{"compound": "distorted cubic TaN(100) without adsorbates", "system": "surface Ta atom (bonded to 5 N, and to Cl and Mo of the adsorbate; 0.5 Å below the adsorbate-free surface's top heavy atom; one of 2 alike) beside reacted MoOCl4 (split into Cl4Mo (on N and Ta) and O (on Ta)), θ = 0.65 nm⁻²", "method": "r2SCAN ΔSCF on r2SCAN+rVV10 geometries", "remark": "its lab check passed, but had no case like this; the thin slab distorts; the surface is metastable, as it has a lower form; the slab is probably too thin, so it may be 0.4 eV off; other products may be lower", "Ta 4f7/2 binding energy shift relative to the substrate peak [eV]": 0.07, "initial-state Ta 4f7/2 chemical shift referenced to the substrate signal [eV]": -0.06, "ΔBE_final(Ta 4f7/2) vs. substrate peak [eV]": 0.13}